Within r²SCAN, triclinic W₈NbMo in #2 (-3% biaxial strain in the (001) plane) is found to have a longest Nb–neighbour distance in the first coordination sphere of 2.796 Å and an εzz (z normal to the (001) plane) of 2.720 %. Within r²SCAN, orthorhombic NbAuLi in #67 (at 3 GPa) is found to have a longest Nb–neighbour distance in the first coordination sphere of 3.023 Å and a relative volume change of -5.191 %. monoclinic NbMoSi₄ in #12 (at 6 GPa) was studied in r²SCAN, where its longest Nb–neighbour distance in the first coordination sphere equals 2.648 Å and its relative volume change equals -2.838 %. Within r²SCAN, monoclinic Ba₂CaNbO₆ in #12 (-4.5% uniaxial strain along [100]) is found to have a longest Nb–neighbour distance in the first coordination sphere of 1.988 Å and a mean strain normal to the load axis of 1.337 %. orthorhombic Nb₅Ag in #65 (-1.5% uniaxial strain along [100]) was studied in r²SCAN, where its longest Nb–neighbour distance in the first coordination sphere equals 3.396 Å and its mean strain normal to the load axis equals 0.522 %. Within r²SCAN, D0a NbNi₃ (+1.6% biaxial strain in the (010) plane) is found to have a longest Nb–neighbour distance in the first coordination sphere of 2.648 Å and an εzz (z normal to the (010) plane) of -1.145 %. orthorhombic NbRuIrCo in #47 (-0.8% biaxial strain in the (001) plane) was studied in r²SCAN, where its longest Nb–neighbour distance in the first coordination sphere equals 2.703 Å and its εzz (z normal to the (001) plane) equals 0.740 %. R-Nb2O5 in C2/m (+2% uniaxial strain along [010]) was studied in r²SCAN (remark: doubtful: two programs disagree under PBEsol), where its longest Nb–neighbour distance in the first coordination sphere equals 2.205 Å. orthorhombic Nb₂Pd in #69 (+0.5% biaxial strain in the (100) plane) was studied in r²SCAN, where its longest Nb–neighbour distance in the first coordination sphere equals 3.142 Å and its εzz (z normal to the (100) plane) equals -0.725 %. CrB-type NbB in Cmcm was studied in r²SCAN, where its longest Nb–neighbour distance in the first coordination sphere equals 2.592 Å. orthorhombic Nb (niobium metal) in #70 (at 9 GPa) was studied in GGA-PBEsol, where its longest Nb–neighbour distance in the first coordination sphere equals 2.956 Å and its relative volume change equals -4.525 %. orthorhombic Nb₃V₂Cr in #65 was studied in r²SCAN, where its longest Nb–neighbour distance in the first coordination sphere equals 3.219 Å.